DFT results

We ran r2SCAN+rVV10 on C18H13Cl2NO3 (P-1) and found that its electron mass 6° off the [101] direction is 2.9 m_0, its electron mass 23° off the [1−1−1] direction is 7.9 m_0 and its electron effective mass at 13° from the normal to the ac plane is 16 m_0.

We ran r2SCAN+rVV10 on C22H36MnN6O12 (P-1) and found that its m_e* (⊥ bc) is 2.8 m_0 and its m_e* along b is 5.1 m_0.

When C2H7O8PSr (P2_1/c) is calculated with r2SCAN+rVV10, the a-axis electron effective mass is 3.9 m_0 and the m_e* along b is 15 m_0.

When PdCuP2O7 (C2) is calculated with r2SCAN, the m_e* at 24° from the ab-plane normal is 2.8 m_0 and the m_e* along b is 5.2 m_0.

When CuZn3InS5 (P1) is calculated with r2SCAN, the effective electron mass at 2° to the a* axis is 0.18 m_0 and the electron mass transverse to that direction is 0.21 m_0.

When thorium(IV) selenite (P2_1/c) is calculated with r2SCAN, the m_e* along b is 3.7 m_0, the electron effective mass at 17° from the c axis is 5.0 m_0 and the effective electron mass at 17° to the a* axis is 13 m_0.

When ZnAg2F8 (P4/mcc) is calculated with r2SCAN, the electron eff. mass (ab plane) is 4.0 m_0 and the conduction-band effective mass along c is 0.99 m_0.

When C13H8BrN3O (P-1) is calculated with r2SCAN+rVV10, the effective mass of electrons at an angle of 23° to the crystallographic a axis is 2.3 m_0, the electron mass 8° off the [110] direction is 7.5 m_0 and the m_e* at 5° from the ab-plane normal is 20 m_0.

We ran r2SCAN on Al2ScF9 (P-3m1) and found that its electron eff. mass (ab plane) is 20 m_0.

We ran r2SCAN+rVV10 on C12H12AgCuN3O7 (P-1) and found that its effective mass of electrons at an angle of 2° to the crystallographic a axis is 35 m_0.

We ran r2SCAN on Eu3V2O8 (C2) and found that its m_e* at 14° from the ab-plane normal is 3.2 m_0, its m_e* along b is 4.3 m_0 and its effective mass of electrons at an angle of 14° to the crystallographic a axis is 4.4 m_0.

We ran r2SCAN on RhNaSi2O6 (C2/c) and found that its effective mass of electrons at an angle of 8° to the crystallographic a axis is 1.3 m_0, its m_e* along b is 1.9 m_0 and its m_e* at 8° from the ab-plane normal is 5.0 m_0.